a Si dangling bond (backed by two N and one O) near the interface of Si4O5N2 on Si(001), 4.1 Å into the amorphous Si4O5N2 from interface 1 by DFT-HSE06 (remark: one site in one model; one charge is only metastable; this method missed its lab check) → energy level above the valence band of silicon for a vertical change of charge state from -1 to 0 0.06 eV, Franck-Condon relaxation energy in charge state 0 after the vertical transition from -1 1.25 eV, mass-weighted distortion ΔQ (0/-1) 2.3 amu^½ Å
near-interface V_Si in the Si(001)/SiO2 system, interface model 3, 3.3 Å into Si from interface 2, 4-fold Si-coordinated site by DFT-HSE06 (remark: one site in one model; a metastable level; a nearby site is lower; a lower state of another sort isn't counted; the defect moves or rebonds away from this site; includes a wider rearrangement of the stack; this method missed its lab check; includes rebonding) → energy level above the valence band of silicon for a vertical change of charge state from -1 to -2 1.51 eV, Franck-Condon relaxation energy in charge state -2 after the vertical transition from -1 0.90 eV, energy level above the valence band of silicon for a vertical change of charge state from -2 to -1 1.17 eV, mass-weighted distortion ΔQ (-1/-2) 14.1 amu^½ Å
interstitial hydrogen near the Si3N4/Si(001) heterointerface, bonded to 2 Si (charge +1) or 1 Si (charge -1), 8.5 Å into Si from interface 1 by DFT-HSE06 (remark: one site in one model; a metastable level; this method missed its lab check; includes rebonding) → energy level above the valence band of silicon for a vertical change of charge state from -1 to 0 0.38 eV, Franck-Condon relaxation energy in charge state 0 after the vertical transition from -1 0.38 eV, mass-weighted distortion ΔQ (0/-1) 5.0 amu^½ Å
Si dangling bond (backed by three Si) near the interface of HfO2/nitrided SiO2 on Si(001), bottom interface Si(001)/SiO2, no. 4, 0.5 Å on the Si side by DFT-HSE06 (remark: one site in one model; this method failed its lab check; includes rebonding) → energy level above the valence band of silicon for a vertical change of charge state from +1 to 0 0.26 eV, Franck-Condon relaxation energy in charge state 0 after the vertical transition from +1 0.25 eV, mass-weighted distortion ΔQ (+1/0) 3.9 amu^½ Å